Calculated properties

We ran PET-OMat-S+D3(BJ) (machine-learned potential) on Ba3HfZrTiO9 (#156) ((0001) in-plane biaxial strain of +1%) and found that its energy relative to the unstrained cell is 2.867 meV/atom and its mean in-plane stress, positive in tension is 3.202 GPa.
We ran GGA-PBEsol on ZnIn4N4S (#160) ((0001) in-plane biaxial strain of +2%) and found that its energy relative to the unstrained cell is 9.597 meV/atom and its mean in-plane stress, positive in tension is 4.641 GPa.
We ran DFT-LDA on CsCl-type TiCo (strained +2.25% in shear between [001] and [110]) (remark: doubtful) and found that its energy relative to the unstrained cell is 1.156 meV/atom and its shear stress is 1.364 GPa.
When Pb4CdSTe4 (#166) ((0001) in-plane biaxial strain of -1.6%) is calculated with PET-OMAD-S (machine-learned potential), the energy relative to the unstrained cell is 2.918 meV/atom and the mean in-plane stress, positive in tension is -0.953 GPa.
We ran vdW-DF-C09 on NiAs-type MgSe ((0001) in-plane biaxial strain of +3%) and found that its energy relative to the unstrained cell is 15.89 meV/atom and its mean in-plane stress, positive in tension is 3.939 GPa.
We ran MACE-MPA-0 (machine-learned potential) on CrB-type NiB (strained +3% in shear between [010] and [100]) and found that its energy relative to the unstrained cell is 2.760 meV/atom and its shear stress is 3.707 GPa.
When GaAl2As3 (P3m1) (+1.6% biaxial strain in the (11-20) plane) is calculated with PBEsol+D3, the energy relative to the unstrained cell is 5.482 meV/atom and the mean in-plane stress, positive in tension is 2.373 GPa.
We ran PET-OMAD-S+D3(BJ) (machine-learned potential) on 1T-SnS2 (-3% strain applied along the [1-100] axis) and found that its energy relative to the unstrained cell is 6.560 meV/atom and its uniaxial stress, positive in tension is -3.416 GPa.
We ran GGA-PBEsol on Zn5Se4Te (#119) ((100) in-plane biaxial strain of -1%) and found that its energy relative to the unstrained cell is 1.691 meV/atom and its mean in-plane stress, positive in tension is -1.163 GPa.
We ran GFN1-xTB (tight binding) on Sn2GeSi5 (#156) ((0001) in-plane biaxial strain of +0.8%) and found that its energy relative to the unstrained cell is 1.114 meV/atom and its mean in-plane stress, positive in tension is 0.961 GPa.
We ran PET-MAD-S 1.6 (machine-learned potential) on ZrAl3-type Pd3In (I4/mmm) (+2% biaxial strain in the (100) plane) and found that its energy relative to the unstrained cell is 5.814 meV/atom and its mean in-plane stress, positive in tension is 2.710 GPa.
We ran PET-OMAD-S (machine-learned potential) on antiperovskite Sr3PbO ((110) in-plane biaxial strain of +2%) and found that its energy relative to the unstrained cell is 6.808 meV/atom and its mean in-plane stress, positive in tension is 1.978 GPa.
We ran TM on NaRb2TlF6 (#148) ((0001) in-plane biaxial strain of -2.25%) and found that its energy relative to the unstrained cell is 4.326 meV/atom and its mean in-plane stress, positive in tension is -1.524 GPa.
We ran SevenNet-0 (machine-learned potential) on In4NPAs2 (P3m1) (+3% biaxial strain in the (10-10) plane) and found that its energy relative to the unstrained cell is 10.22 meV/atom and its mean in-plane stress, positive in tension is 2.175 GPa.
We ran r²SCAN on Al4NAs3 (Amm2) (+0.5% biaxial strain in the (001) plane) and found that its energy relative to the unstrained cell is 0.356 meV/atom and its mean in-plane stress, positive in tension is 0.591 GPa.
We ran GGA-PBEsol on Cs2AgAuTe2 (#187) (+1% [0001] uniaxial strain, lateral dimensions fixed) and found that its energy relative to the unstrained cell is 0.371 meV/atom and its uniaxial stress, positive in tension is 0.329 GPa.
We ran PET-OMat-S (machine-learned potential) on B2 RhIn ((110) in-plane biaxial strain of +1.6%) and found that its energy relative to the unstrained cell is 5.399 meV/atom and its mean in-plane stress, positive in tension is 3.050 GPa.
When Mg2Cd3Se5 (#119) (under biaxial strain of +1% in the (001) plane, other dimensions fixed) is calculated with PET-OMat-S+D3(BJ) (machine-learned potential), the energy relative to the unstrained cell is 1.785 meV/atom and the mean in-plane stress, positive in tension is 1.012 GPa.
When rock-salt ZrN (Fm-3m) (-1.5% biaxial strain in the (111) plane) is calculated with PET-OMat-S (machine-learned potential), the energy relative to the unstrained cell is 6.786 meV/atom and the mean in-plane stress, positive in tension is -6.045 GPa.
We ran PET-OMat-S (machine-learned potential) on Ba2GaAl (#160) ((0001) in-plane biaxial strain of +1.5%) and found that its energy relative to the unstrained cell is 2.802 meV/atom and its mean in-plane stress, positive in tension is 0.751 GPa.
We ran GFN1-xTB (tight binding) on In4AlP4Sb (Imm2) (+0.75% uniaxial strain along [010]) and found that its energy relative to the unstrained cell is 0.272 meV/atom and its uniaxial stress, positive in tension is 0.438 GPa.
We ran PET-MAD-S 1.6 (machine-learned potential) on NbO (Pm-3m) (+1% uniaxial strain along [111], other dimensions held) and found that its energy relative to the unstrained cell is 1.302 meV/atom and its uniaxial stress, positive in tension is 3.228 GPa.
We ran r2SCAN+D3(BJ) on ZrTi2SnS8 (#10) ((001) in-plane biaxial strain of +1.5%) and found that its energy relative to the unstrained cell is 4.741 meV/atom and its mean in-plane stress, positive in tension is 2.337 GPa.
When Ge (#96) ((001) in-plane biaxial strain of +1.5%) is calculated with DFT-LDA, the energy relative to the unstrained cell is 4.356 meV/atom and the mean in-plane stress, positive in tension is 2.344 GPa.
We ran optPBE-vdW on Ge3Si5 (#160) (+1.6% strain applied along the [0001] axis) and found that its energy relative to the unstrained cell is 2.653 meV/atom and its uniaxial stress, positive in tension is 2.483 GPa.
When SnGe3Si6 (#119) (-3% strain applied along the [110] axis) is calculated with GGA-PBEsol, the energy relative to the unstrained cell is 6.178 meV/atom and the uniaxial stress, positive in tension is -2.905 GPa.
When In5Ga2Sb3As4 (R3m) (-3.6% uniaxial strain along [0001]) is calculated with BEEF-vdW, the energy relative to the unstrained cell is 9.607 meV/atom and the uniaxial stress, positive in tension is -2.647 GPa.
We ran GGA-PBEsol on C54 TiSi2 (-1.2% strain applied along the [001] axis) (remark: doubtful) and found that its energy relative to the unstrained cell is 2.498 meV/atom.
When Zn4AsPN6 (#8) (under biaxial strain of +2% in the (010) plane, other dimensions fixed) is calculated with PET-OMAD-S (machine-learned potential), the energy relative to the unstrained cell is 10.69 meV/atom and the mean in-plane stress, positive in tension is 7.491 GPa.
When Na2CdSTe (#156) (strained +1.12% in shear between [1-100] and [0001]) is calculated with SOGGA, the energy relative to the unstrained cell is 0.153 meV/atom and the shear stress is 0.181 GPa.
When TlHF2 (#166) (-0.5% strain applied along the [0001] axis) is calculated with GGA-PBEsol, the energy relative to the unstrained cell is 0.024 meV/atom and the uniaxial stress, positive in tension is -0.079 GPa.
We ran PET-OMat-S (machine-learned potential) on MgMnCo2 (P4/mmm) (-1.5% biaxial strain in the (001) plane) and found that its energy relative to the unstrained cell is 4.283 meV/atom and its mean in-plane stress, positive in tension is -3.485 GPa.